Simulation summary

Within MACE-MPA-0 (machine-learned potential), AlAg6Sb (space group Pmm2, orthorhombic) is found to have a min. optical phonon freq. at Γ (imag. as negative) of 48.24 cm-1.

CaGaSnH (space group P3m1) was studied in MACE-MPA-0 (machine-learned potential), where its min. optical phonon freq. at Γ (imag. as negative) equals 125.0 cm-1.

A 2D sheet of PtS2 (platinum disulfide) was studied in DFT (r2SCAN), where its min. optical phonon freq. at Γ (imag. as negative) equals 297.2 cm-1.

Within SevenNet-0 (machine-learned potential), ZnTiO3 (zinc metatitanate) (space group R-3c, rhombohedral) is found to have a min. optical phonon freq. at Γ (imag. as negative) of -154.3 cm-1.